DFT results

At the ωB97M-V//ωB97X-D3(BJ) level, gaseous CoF(CO) (name: carbonylfluorocobalt) shows a Co 3d contribution to the hole orbital after ionisation without geometry relaxation of 88 %, a F 2p contribution to the hole orbital after ionisation without geometry relaxation of 4 % and a root-mean-square orbital radius r_rms of the electron removed by vertical ionization of 1.0 Å.
At the HSE06 hybrid DFT level, an N vacancy near the interface of SiO2 on GaN(1-100) (4.4 Å into the GaN from interface 2, at a site bonded to 4 Ga) (remark: one site in one model; a metastable level; this method missed its lab check) shows an Et − Ev (+2/+1), a-SiO2 of 1.60 eV and an EC − Et (+2/+1, a-SiO2) of 5.87 eV.
According to HSE06 ΔSCF on r2SCAN+rVV10 geometries, an F atom (bonded to W, and to Hf of the surface; one of 3 alike) of intact adsorbed WF6 on hydroxylated monoclinic HfO2(-111), with 2.3 terminal OH and 2.3 bridging OH per nm² (coverage 0.76 per nm²) (remark: not checked against measurements) has a chemical shift ΔEb of the fluorine 1s binding energy relative to fluorine bonded to tungsten in WF6 vapour of -3.39 eV.
At the PBEsol with a finer k-mesh on r2SCAN+rVV10 geometries level, (001)-oriented polar orthorhombic Hf0.5Zr0.5O2 (space group Pca2_1) between short-circuited (110)-oriented tungsten electrodes (8 cation planes thick, ordered alloy, bcc W strained to fit the film, abrupt single-domain model, polarization counted from cubic fluorite, with Ti in place of all the outermost cations at its top interface, at the bottom electrode) (remark: the same calculation in r2SCAN+rVV10 missed its lab check; includes any change in the interface's bonding) shows an n-type Schottky barrier for P away from the electrode relative to P toward it of -0.24 eV.
At the LAK on r2SCAN geometries level, a Zn atom (with a share of the trapped electrons; neighbours O at 1.94, 1.98 and 2.00 Å; nearest metal Zn at 2.50 Å; 1.76 Å from the defect) at an O vacancy holding one H (charge -1; as H on metal; the missing O was bonded to 4 Zn; nearest metals Zn at 1.6 Å, Zn at 1.8 Å, Zn at 1.9 Å, Zn at 2.1 Å and Zn at 2.9 Å) in non-crystalline Ga-Zn oxide of metal composition Ga:Zn = 1:2 (remark: such values missed their lab check; a learned potential made the glass; it may ionize in a larger cell; metals trap two of the electrons, and in HSE06 such forms are almost never as stable as charge +1) shows a ⁶⁷Zn quadrupole coupling constant (C_Q) of 13.8 MHz and an asymmetry parameter η of the electric field gradient tensor of 0.48.
According to scalar-relativistic r2SCAN, the Se–Rb pair (neutral atoms, isolated) (lowest state found, φ defined by V(r) = (Z_1Z_2e²/4πε_0r)φ(r)) (remark: not checked against measurements) has a screening function φ(2.2 Å) of -3.18e-05 and a screening function φ(2.4 Å) of -0.000205.
At the r2SCAN meta-GGA level, an O atom (bonded to 1 In and 2 Ga; 3.84 Å from the defect) at interstitial H (charge +1; as a hydroxyl; nearest metals Zn at 2.5 Å, Ga at 2.7 Å, In at 2.8 Å, Zn at 2.9 Å and Zn at 3.0 Å) in amorphous InGaZnO4 of low density (5.53 g/cm³) (remark: not checked against measurements; a learned potential made the glass; without the cell's charged background, about 0.2 eV higher per unit of positive charge; with the core hole its sign may differ) shows an initial-state O 1s binding energy relative to the average for oxygen in the defect-free film of 0.33 eV and an O 1s binding energy shift in the initial-state approximation, relative to the same atom without the defect of 0.02 eV.
At the PBEsol ΔSCF on r2SCAN+rVV10 geometries level, an Al atom (in AlCl2; bonded to 2 Cl, and to 2 N of the surface) of the adsorbed product of the step N-H* + AlCl3 → N-AlCl2* + HCl on AlN(10-10) fully covered with Al-NH2 and N-H groups (one NH2 per top Al, one H per top N) (θ = 1.08 nm⁻²) (remark: not checked against measurements; the product may have lower forms) shows a ΔBE(Al 2p3/2) vs. gas-phase AlCl3 (reference Al bonded to 3 Cl) of -3.81 eV.